[SevenNet-l3i5 (machine-learned potential)] scandium niobate (Cmmm), [100] axis strained uniaxially by +0.8%: volume = 12.4 Å³/atom